Computed values

HBr/c-TaN(100), clean surface, distorted, coverage 0.65 per nm², reacted: split into Br (on Ta) and H (on Ta), 1 Br-H bond opened; r²SCAN+rVV10 (remark: the thin slab distorts; the surface is metastable, as it has a lower form); shortest Br(adsorbate)-Ta(surface) bond length 2.56 Å; shortest H(adsorbate)-Ta(surface) bond length 1.78 Å
thermal atomic layer deposition of Mo on Mo(110) from Mo(CO)6 and H2O2, with Mo(CO)6 dosed first, doses: 10 Pa for 2 s then 100 Pa for 10 s, with 5 s purges; a mean-field microkinetic model on rev-vdW-DF2 (worse than guessing on published processes) (remark: this model missed its lab check; the model has no sink for the precursor's carbon, so any that stays limits growth; saturation is unsure, as dense layers rebuild the surface; unlimited, CVD-like growth from an endless supply of gas, with solid C favoured); net growth per cycle (GPC) of Mo at 400 °C 120000 atoms/nm²
rebonded SB steps on clean Si(001)-(2×1), reaction AsH2C(CH3)3(g) → AsHC(CH3)3* + H* (dissociative adsorption) at the two atoms of the upper terrace's last dimer (bare Si and bare Si), 4.73 nm² slab cell; transition-state theory on HSE06-D3(BJ)//r²SCAN+rVV10 (remark: r2SCAN+rVV10 missed its lab check on barriers; a bare dimer is flat rather than buckled in some state; other bonds change too; the steps were kept buckled, though a level form with spins is lower in some methods); log10 k (s⁻¹) for barrier crossing from the adsorbed state, 400 °C 6.1; log10 k (s⁻¹) for barrier crossing from the adsorbed state, 600 °C 7.6; log10 k (s⁻¹) for barrier crossing from the adsorbed state, 800 °C 8.6; log10 k (s⁻¹) for barrier crossing from the adsorbed state, 1000 °C 9.3
Al(CH3CH(CH2)CH3)Cp adsorbed on Al/Ir-terminated IrAl(110); r²SCAN+rVV10//rev-vdW-DF2 (remark: the same calculation in rev-vdW-DF2 missed its lab check); formation energy, ΔE_form, using solid Al, CH4 gas and H2 gas as references 5.69 eV
chlorinated monoclinic HfO2(-111), with 2.3 terminal Cl and 6.9 bridging Cl per nm², one impact of a neutral 25 eV Ar atom, incident along the normal, aimed at a point 0.1 Å from the highest Hf atom, on a line that passes 0.10 Å from Hf at the top and 1.27 Å from O 1.5 Å below the top, slab at 0 K, depths below the host's highest atom, negative above it; r²SCAN molecular dynamics (remark: one trajectory, not a mean); E_kin of the slab at 1.2 fs 0.00 eV; E_kin of the slab at 7.1 fs 0.00 eV; E_kin of the slab at 13 fs 0.01 eV; E_kin of the slab at 19.1 fs 0.11 eV; E_kin of the slab at 25.6 fs 0.90 eV; E_kin of the slab at 35.2 fs 5.32 eV
elementary step CH2CHCO* + O* → CHCHCO* + OH* on Rh(111); rev-vdW-DF2 (remark: not checked against measurements); ΔE_rxn (species adsorbed separately) 0.27 eV
gaseous WO2(OH)2, name: dihydroxodioxotungsten; binary-encounter-Bethe (BEB) theory on Hartree-Fock orbitals with an ωB97M-V threshold (remark: not checked against measurements; Hartree-Fock's electronic state may differ from DFT's); total ionisation cross section σ_ion for 100 eV electrons 9.47 Å²; total ionisation cross section σ_ion for 200 eV electrons 8.32 Å²; total ionisation cross section σ_ion for 500 eV electrons 5.29 Å²; total ionisation cross section σ_ion for 1000 eV electrons 3.31 Å²
single P-for-Ta substitution 1.3 Å under the terminating Al plane of Al3Ta(110), P displaced from the lattice site after relaxation; RPBE on rescaled rev-vdW-DF2 geometries (remark: the same calculation in rev-vdW-DF2 missed its lab check on pure metals); E_form(P_Ta) with respect to PH3(g) − 3/2 H2(g) and solid Ta 1.92 eV; ΔE_seg (this site minus the equivalent site at 4.0 Å depth) -0.23 eV
polar orthorhombic HfO2 (space group Pca2_1) with 3.12% of the cations replaced by Sc and 1.56% of the anions replaced by H, stress-free, one Hf31ScO63H SQS, monodomain, 1 = long axis, 3 = polarization direction with fluorite as the nonpolar reference; r2SCAN (remark: not checked against measurements); stiffness tensor element c11 386 GPa; stiffness tensor element c22 411 GPa; stiffness tensor element c33 407 GPa; stiffness tensor element c23 132 GPa; stiffness tensor element c13 111 GPa; stiffness tensor element c12 146 GPa
AbA BaB stacking configuration of the H-MoSTe-on-MoSe2 bilayer (Te-Mo-S, Te facing MoSe2), anion positions in capital letters, lowest plane first, strained to remove the lattice mismatch; rev-vdW-DF2 (remark: not checked against measurements; sensitive to the choice of valence shells); distance from the top atomic plane of the lower layer to the bottom atomic plane of the upper layer 3.308 Å
SiBr2N(CH3)2 on Si-terminated TiSi(210) (b < c < a setting); RPBE//rev-vdW-DF2 (remark: the same calculation in rev-vdW-DF2 missed its lab check; some starts fell apart, so it may be short-lived); formation energy referenced to gas-phase CH4, NH3, SiH4, HBr and H2 0.02 eV
4H-SiC, Ta interstitial defect (Ta_i), 4H polytype, charge 0, spin 1/2, about C3v symmetry, nucleus: Si with 4 C at 1.78 to 2.01 Å and 1 Ta at 2.25 Å, 2.25 Å from the atom with the most spin, mean of 3 alike; PBEsol on HSE06 geometries (remark: the isotropic part lacks core polarization); Fermi-contact hyperfine coupling a for silicon-29 5.05 MHz; anisotropic ²⁹Si hyperfine constant b (A∥ = a + 2b) -1.97 MHz
isolated neutral W–Os atom pair, spin-polarized (unrestricted), lowest state found; scalar-relativistic r²SCAN; difference between the numbers of majority- and minority-spin electrons at 1.3 Å 2; difference between the numbers of majority- and minority-spin electrons at 1.4 Å 2; difference between the numbers of majority- and minority-spin electrons at 1.5 Å 2; difference between the numbers of majority- and minority-spin electrons at 1.6 Å 2; difference between the numbers of majority- and minority-spin electrons at 1.8 Å 2
the gas-phase dissociative electron attachment e⁻ + Mo(C6H6)(CO)3 → Mo(C6H6)(CO)2⁻ + CO; r²SCAN-D4//ωB97X-D3(BJ) (remark: not checked against measurements); 0 K thermochemical limit for the reaction 1.09 eV
wurtzite AlN doped with 33.3% La on the cation sites, (0001) film, equibiaxial strain +3%, one SQS realization, cell contents Al32La16N48; r²SCAN+rVV10 (remark: this method missed its lab check); kt2 (electromechanical coupling) 5.1 %
Sn substituting for Al at the Σ5 (310)[001] symmetric tilt grain boundary in θ-CuAl2, substituting on the most open Al site, one solute atom per 0.91 nm²; r2SCAN (remark: not checked against measurements); E_seg relative to a substitutional site in bulk CuAl2 (negative if bound) -0.27 eV
clean (100) surface of tungsten, one impact of a neutral 15 eV He atom, incident along the normal, on a line that passes 1.18 Å from W at the top and 1.37 Å from W 1.5 Å below the top, slab at 0 K; PBEsol on r²SCAN geometries (remark: not checked against measurements; one trajectory, not a mean); lasting energy change (of the relaxed slab holding the He and whatever left it, at rest, over the untouched slab and the free projectile) 5.23 eV
Ru in P63/mmc, (0001) surface; optB88-vdW//rev-vdW-DF2 (remark: not checked against measurements); E_surf 2.8 J m⁻²
aqueous Ge-O scission with HCl as the etching species (Ge(OH)3-OSiH3 cluster for SiGe oxide), 3 extra explicit H2O, [preassociated etchant] = 1 M, associative mechanism; LC-ωPBE-D3(BJ)/SMD//B3LYP-D4 (remark: this method missed its lab check); ΔG‡ at 25 °C (maximum rise in G from the reactants or any prior minimum) 37.5 kJ/mol; common logarithm of the transition-state theory (TST) rate per bond per second with 1 molar pre-associated etchant at 25 °C 6.2
(010)-oriented NiSi (Pnma axes, b shortest) with 3.5 iodine atoms per square nanometer adsorbed on its previously bare surface, reaction I(g) → I(surface), lateral cell area of 1.13 nm²; RPBE//r²SCAN+rVV10 (remark: not checked against measurements; a rebuilt layer, which a real surface needn't reach; the starting surface has a lower form); mean energy change of the reaction on going from zero to this coverage -1.98 eV
perovskite compound SrHfO3, P21/m phase, (001) film, biaxial strain of -1%; PBEsol (remark: not checked against measurements); min. optical phonon freq. at Γ (20 atoms/cell, no NAC) 84 cm^-1; highest optic-mode wavenumber at the Brillouin-zone centre (cell of 20 atoms, LO–TO splitting omitted) 822 cm^-1
neutral Ca atom interacting with a second neutral Ca atom in vacuum, lowest electronic state found, classical scattering by the repulsive part of the potential, Ca striking Ca at rest, by laboratory energy; scalar-relativistic r²SCAN (remark: not checked against measurements); Sn at 200 eV 365 eV Å²; Sn at 600 eV 604 eV Å²; Sn at 2000 eV 960 eV Å²; Sn at 6000 eV 1280 eV Å²
F⁻ production by DEA to gas-phase IrF3Cl with IrF2Cl as the neutral fragment; r²SCAN-D4//ωB97X-D3(BJ) (remark: not checked against measurements); 0 K thermochemical limit for the reaction 0.66 eV
amorphous InGaZnO4 (a-InGaZnO4), O atom (bonded to 1 In, 2 Ga and 2 Zn; 3.16 Å from the defect) at interstitial H (charge -1; as a hydroxyl; nearest metals Ga at 2.6 Å, Zn at 2.6 Å, Zn at 2.8 Å, In at 2.9 Å and In at 3.1 Å); r2SCAN (remark: such values missed their lab check; a learned potential made the glass; metals trap two of the electrons, and in HSE06 such forms are almost never as stable as charge +1); ¹⁷O NMR quadrupolar coupling parameter C_Q 2.13 MHz; EFG tensor asymmetry 0.51